DFT results

ErPdCu<sub>4</sub> in F-43m / DFT (r2SCAN) / spectral position of the reflectivity minimum 550 nm / reflectivity at the dip 47 %
TaNb<sub>2</sub>Sb in P4<sub>2</sub>/mmc / DFT (r2SCAN) / spectral position of the reflectivity minimum 620 nm / reflectivity at the dip 54 %
MnIrPtAl in I-4m2 / DFT (r2SCAN) / spectral position of the reflectivity minimum 700 nm / reflectivity at the dip 52 %
Sc3ZrIr4 in R-3m / DFT (r2SCAN) / spectral position of the reflectivity minimum 430 nm / reflectivity at the dip 33 %
Sr3Ni2 in Cmmm / DFT (r2SCAN) / spectral position of the reflectivity minimum 670 nm / reflectivity at the dip 47 %
Rh<sub>3</sub>Pb<sub>2</sub>S<sub>2</sub> in R-3m / DFT (r2SCAN) / spectral position of the reflectivity minimum 540 nm / reflectivity at the dip 43 %
Ba<sub>3</sub>Nb<sub>2</sub>O<sub>7</sub> in I4/mmm / DFT (r2SCAN) / spectral position of the reflectivity minimum 570 nm / reflectivity at the dip 1 %
Ti<sub>2</sub>MnCoRh<sub>2</sub>Ga<sub>2</sub> in P-4m2 / DFT (r2SCAN) / spectral position of the reflectivity minimum 690 nm / reflectivity at the dip 47 %